Calculated properties

4H-SiC, complex of a B-on-C substitution and a Be-on-Si substitution, 4H polytype, charge 0, spin 1/2, on the hexagonal site of Si and the quasi-cubic site of C, about Cs symmetry, nucleus: C with 1 Be at 1.82 Å and 3 Si at 1.86 to 1.88 Å, 3.19 Å from the atom with the most spin, mean of 2 alike
functional: PBEsol on HSE06 geometries
remark: this charge is never the stable one; probably depends on the cell's size
carbon-13 contact hyperfine coupling: 5.95 MHz
anisotropic ¹³C HFC A_aniso (A∥ = A_iso + 2A_aniso): 5.93 MHz
N↑ − N↓ in the atom's Voronoi cell: 0.057 electrons

β-Si3N4(0001) with 6.0 F and 6.0 NH per nm², etch step (*N)2(*NH)SiF + FNO(g) → (*N)2SiF2 + *NH(NO) (FNO breaking the Si-N back bond (to *NH)), 1.50 nm² cell
functional: rev-vdW-DF2//r2SCAN+rVV10
remark: r2SCAN+rVV10 missed its lab check on barriers; a lower path may exist
Ea (from the adsorbed state): 1.26 eV
transition state energy ETS referenced to the free reactants: 0.96 eV
ΔE‡_rev (from an intermediate): 0.19 eV
ΔE‡_overall (maximum of Ej − Ei with state j after state i): 1.26 eV

amorphous InZnO_x (In/Zn = 5/1), O atom (bonded to 4 In; to 3 In without the defect; 2.66 Å from the defect) at interstitial H (charge -1; as a hydroxyl; nearest metals In at 2.5 Å, In at 2.6 Å, In at 2.6 Å, In at 2.8 Å and In at 2.9 Å)
functional: LAK on r2SCAN geometries
remark: such values missed their lab check; a learned potential made the glass; it may ionize in a larger cell; metals trap two of the electrons, and in HSE06 such forms are almost never as stable as charge +1; the sign means little, as η is near 1
¹⁷O QCC (C_Q): -1.12 MHz

SiH4* + Br* → SiH3* + HBr* on NbSi2(10-12) (Si termination, precovered with 6.5 Br per nm²), surface cell area 1.53 nm²
functional: r2SCAN+rVV10//rev-vdW-DF2
remark: the same calculation in rev-vdW-DF2 missed its lab check on clean surfaces' barriers; the surface itself rearranges; the barrier may be too high, as the path starts above the reactants' lowest state; the layer rearranges into a higher form than its reference, and a lower one may exist
activation barrier from reactants adsorbed at infinite separation: 2.13 eV
reverse Ea relative to isolated adsorbed products: 1.67 eV

ordered inverse spinel Zn2SnO4 (P4122), Na-on-Sn substitution
functional: HSE
remark: this charge state isn't settled
nearest-neighbour Na–O distance, charge state -3: 2.23 Å
distance of the Na atom from the lattice site, charge -3: 0.05 Å

monoclinic HfO2 (P21/c), Ca on Hf's site next to Ti on Hf's site, charge -1, spin 1/2, about C1 symmetry, nucleus: Hf with 7 O at 2.04 to 2.21 Å, 2.17 Å from the atom with the most spin
functional: HSE
remark: this charge is never the stable one; the isotropic part lacks core polarization
¹⁷⁷Hf Fermi contact hyperfine interaction: -10.6 MHz
¹⁷⁷Hf anisotropic hyperfine parameter b (A∥ = a + 2b): -0.53 MHz

iron at the coincidence-lattice interface of copper (111) with the titanium-terminated (111) face of TiN, area per solute 0.66 nm², supercell with 4:3 surface cells, rotation angle 30°, in-plane strains in TiN of -2.4% and -2.4%
functional: RPBE
remark: not checked against measurements; an idealized interface, with no sites tried inside the TiN
ΔE_seg for the most stable segregation site, bulk Cu substitutional reference (negative = attractive): -0.33 eV

clean anatase-TiO2(101) slab, F atom (bonded to C; one of 3 alike) of intact adsorbed CF3COOH, adsorbed at a surface density of 0.86 × 10¹⁴ per cm²
functional: r2SCAN ΔSCF on r2SCAN+rVV10 geometries
remark: not checked against measurements
F 1s binding energy shift relative to F bonded to C in gas-phase CF3COOH: -0.89 eV
initial-state contribution to the F 1s core-level shift relative to F bonded to C in gas-phase CF3COOH: 0.11 eV
final-state effect on the F 1s core-electron binding energy shift from F bonded to C in gaseous CF3COOH: -1.00 eV

amorphous In-Zn oxide (In:Zn = 1:5), O atom (bonded to 4 Zn; 2.27 Å from the defect) at an O vacancy (charge +2; the missing O was bonded to 4 Zn; nearest metals Zn at 2.2 Å, Zn at 2.2 Å, Zn at 2.3 Å, Zn at 2.6 Å and In at 2.9 Å)
functional: LAK on r2SCAN geometries
remark: such values missed their lab check; a learned potential made the glass; the sign means little, as η is near 1
¹⁷O QCC (C_Q): -1.46 MHz

amorphous InGaO_x (In/Ga = 1/2), Ga atom (neighbours O at 1.83, 1.84 and 1.86 Å; H at 1.63 Å; nearest metal Ga at 2.84 Å; 1.63 Å from the defect) at an O vacancy holding one H (charge +1; as H on metal; the missing O was bonded to 2 In and 2 Ga; nearest metals Ga at 1.9 Å, In at 2.1 Å, In at 2.3 Å, Ga at 2.5 Å and Ga at 3.7 Å)
functional: LAK on r2SCAN geometries
remark: such values missed their lab check; a learned potential made the glass; the structure isn't a minimum in HSE06
⁷¹Ga quadrupolar coupling constant C_Q: 23.1 MHz
ηQ: 0.51

tetragonal (P42/nmc) Hf0.5Zr0.5O2 with Sc on 9.38% of the cation sites and P on 9.38% of the cation sites, stress-free, one quasi-random Hf13Zr13Sc3P3O64 cell
functional: r2SCAN+rVV10
remark: not checked against measurements; the tetragonal cell is distorted, and is tetragonal only on average
smallest pseudocubic lattice constant: 5.027 Å
intermediate-length cell edge in the pseudocubic setting: 5.108 Å
longest edge of the pseudocubic cell: 5.170 Å

(0001)-oriented AlN with NH2 (θ = 0.75) and NH3 (θ = 0.25) preadsorbed on separate top Al atoms, plus HF adsorbed at an areal density of 4.0 × 10¹⁴ cm⁻², reaction HF(g) → HF(surface, split or whole), 1.00 nm² surface cell
functional: RPBE//r2SCAN+rVV10
remark: not checked against measurements; the polar slab has an unscreened field
average ΔE of reaction over the coverage range from 2.0 per nm² to the present coverage: -1.44 eV

interstitial Rh in amorphous GeO2, energetically preferred site of each cell, arithmetic mean over cells
functional: r²SCAN
remark: not checked against measurements; a learned potential made the glass
transition level ε(+3/+2) measured from the VBM: 0.27 eV
transition level ε(+2/+1) measured from the VBM: 1.43 eV
transition level ε(+1/0) measured from the VBM: 2.46 eV
transition level ε(0/-1) measured from the VBM: 3.44 eV

interstitial Zr in a-SiCN:H with 39 at.% H, q = +3, midgap Fermi level, mean over the most stable site in each supercell
functional: PBEsol on r2SCAN geometries
remark: not checked against measurements; the glass is a bond-switching model; the glass settled further in some cells
solution energy referenced to bulk Zr: 4.40 eV
insertion energy relative to an isolated Zr atom: -2.39 eV

hydroxylated hexagonal La2O3(0001) surface with 10.0 OH/nm², band of the O-H stretch of weakly hydrogen-bonded OH bonded to two La (mixed with the O-H stretch of OH bonded to three La; one mode per cell), cell area 1.2 nm²
functional: GGA-PBEsol
remark: such values missed their lab check in r2SCAN+rVV10; one of several forms of this termination
wave number (harmonic): 3680 cm⁻¹

the reactant complex of the gas-phase ligand exchange Al(CH3)2Cl + SiCl(CH3)3 → Al(CH3)Cl2 + Si(CH3)4, singlet
functional: PW6B95-D3(BJ)//ωB97X-D3(BJ)
remark: not checked against measurements
enthalpy relative to the separated reactants at 298 K: -48.7 kJ mol⁻¹

the gas-phase dissociation Mo(EtCp)H2 → MoH2 + EtCp
functional: CCSD(T)//ωB97X-D3(BJ)
remark: not checked against measurements
0 K bond dissociation energy: 3.62 eV

Cr at the symmetric [1-100] tilt grain boundary with (11-22) boundary plane in hcp Ru, one solute per 0.95 nm² of boundary area
functional: RPBE
remark: only its sign in r2SCAN was checked against measurements
free-surface minus interface segregation energy per solute atom (Rice-Wang, negative = embrittling), with the most stable site on either fracture surface: -0.06 eV

(41-52) TB in TaN (WC structure)
functional: r2SCAN + Landauer transport
remark: this method missed its lab check on pure metals' clean boundaries; a lower structure may exist; sensitive to the cell, as the crystal has few channels
specific resistance (resistance × area): 91.5 fΩ m²
R̄: 75.5 %
Landauer G/A: 0.008246 ×10¹⁵ S/m²

reaction AlH3(N(CH3)3)* → AlH3* + N(CH3)3* on Al-terminated RuAl(100) precovered with 22.3 Ru per nm², surface cell area 1.07 nm²
functional: harmonic transition-state theory on r2SCAN+rVV10//rev-vdW-DF2
remark: the same calculation in rev-vdW-DF2 missed its lab check on clean surfaces' barriers; a bond is so stretched that an adsorbate may be little more than its pieces; the program warned about an electronic state; a pose with a barely broken bond is lower; an adsorbed state may be short-lived; it may split as it lands; the layer has a lower arrangement that the search missed; the layer is metastable; may be too fast, as any rise to the separated fragments isn't counted
decadic logarithm of the forward rate coefficient in s⁻¹ at 200 °C: -4.9
decadic logarithm of the forward rate coefficient in s⁻¹ at 300 °C: -1.8
decadic logarithm of the forward rate coefficient in s⁻¹ at 400 °C: 0.4

clean 2×1-reconstructed Si(001) surface, band of the antisymmetric deformation of SiH3 bonded to C (mixed with the umbrella of SiH3 bonded to C; 2 modes per cell) at the reacting site after the step SiH4(g) → SiH3* + H* (at the two atoms of one dimer (bare Si and bare C)), cell area 2.4 nm²
functional: GGA-PBEsol
remark: not checked against measurements; another conformer than in r2SCAN+rVV10; the product may have lower forms; rough, from few k-points
IIR per cell (in-plane, x + y): 130 km/mol

gas-phase proton-transfer reaction Ta(NH2)3Br2 + NH3 → Ta(NH2)4Br + HBr
functional: r2SCAN-D4 on a saddle from the learned potential OrbMol-v2
remark: not checked against measurements; DFT didn't confirm this saddle
saddle-point electronic energy on the singlet PES relative to the reactant asymptote: 30.3 kJ mol⁻¹

Al3Hf (I4/mmm), free-standing 0.47 nm diameter [100] nanowire, D022 structure, 4 atoms per repeat, as Al3Hf
functional: RPBE on rescaled r2SCAN geometries
remark: functionals differ widely on its moments; another spin state competes
highest atom-resolved magnetic moment: 0.00 μ_B

cubic Y2O3 (Ia-3), Ge on Y's site next to N on O's site, charge +1, C1 symmetry, local vibrational mode: the highest of 4
functional: r²SCAN
remark: its lab check passed, but had no case like this
harmonic wavenumber shift Δν for ¹⁵N-for-¹⁴N substitution at the defect's nitrogen atom: -4.4 cm⁻¹

addition channel of the gas-phase MoO2Br2 + HF reaction leading to MoO(OH)Br2F
functional: PBE0-D3(BJ)//ωB97X-D3(BJ)
remark: not checked against measurements
ΔH‡(298 K) relative to separated reactants on the singlet surface: 52.8 kJ mol⁻¹

MoSi2 (I4/mmm), Mo-Si divacancy
functional: GGA-PBEsol
remark: not checked against measurements; may not be converged with the cell's size
E_bind (Si vacancy and Mo vacancy, > 0 is attractive): 0.59 eV

WCl5 adsorbed on the W-precovered (18.5 nm⁻²), Si-terminated (112) surface of tetragonal WSi2, surface cell area 1.24 nm²
functional: r2SCAN+rVV10//rev-vdW-DF2
remark: the same calculation in rev-vdW-DF2 missed its lab check on clean surfaces; an adsorbed state may be short-lived; it may split as it lands; the layer is metastable
adsorption energy, with more negative values meaning stronger binding: -8.86 eV
adsorption energy penalty vs. the clean surface (positive = weaker binding): -5.66 eV

monoclinic InGaZnO4 (P2/m), complex of a Sn-on-Ga substitution and antisite Zn on the Ga sublattice, Ga and Zn ordered in rows, charge +1, spin 1/2, about C1 symmetry, nucleus: Ga with 5 O at 1.85 to 2.15 Å, 1.94 Å from the atom with the most spin
functional: HSE
⁶⁹Ga nuclear quadrupole coupling eQV_zz/h: 19.3 MHz
quadrupolar asymmetry parameter ηQ: 0.85
N↑ − N↓ in the atom's Voronoi cell: -0.011 electrons
net s-electron spin within the atom's projector augmented-wave sphere: -0.004 electrons
p-projected spin magnetization within the atom's PAW sphere: -0.009 electrons
Nd↑ − Nd↓ in the atom's PAW sphere: -0.001 electrons

NH2NH adsorbed on Ir(211) precovered with 1.8 CH2CHCH2 per nm², 1.09 nm² cell
functional: rev-vdW-DF2
remark: this method missed its lab check on clean surfaces
formation energy with NH3(g) and H2(g) as reference states: 0.35 eV
adsorption energy penalty vs. the clean surface (positive = weaker binding): 0.30 eV

amorphous SiO2 with 4.1 OH per nm², band of the symmetric C-H stretch of CH2 bonded to C and N (2 modes per cell) at the reacting site after the step O-H* + SiMe3(NEt2) → O-SiMe2(NEt2)* + CH4, 1.5 nm² cell
functional: rev-vdW-DF2
remark: such values missed their lab check in r2SCAN+rVV10; one small patch, and a learned potential made the glass; the product may have lower forms
intensity-weighted band centre (harmonic): 2920 cm⁻¹

H-terminated diamond(111), with one H on each top C atom, ordered monolayer of the alkyne C10H18 (C-H* + R-C≡CH → C-CH=CHR*, R = octyl), 5.21 molecules per square nanometre, with 2 in the computational cell
functional: rev-vdW-DF2
remark: this kind of calculation missed its lab check; such changes were mostly too negative
coating-induced vacuum level shift without band bending: -0.41 eV

amorphous InGaO_x (In/Ga = 2/1), Ga atom (bonded to 5 O at 1.84 to 2.09 Å), defect-free, melt-quenched sample 5
functional: r²SCAN
remark: such values missed their lab check; a learned potential made the glass
⁷¹Ga quadrupolar coupling constant C_Q: -23.6 MHz
ηQ: 0.51